DFT results

CsIO3 [R3m, No. 160], neutral I_{i} defect, supercell of 35 atoms
functional: r²SCAN
net spin moment of the cell: 1 μB
largest spin moment on one atom: 0.352 μB

α-quartz BeF2 [P3121], S substituting for F, 1 in 18
functional: optB86b-vdW
net spin moment of the cell: 1 μB
largest spin moment on one atom: 0.535 μB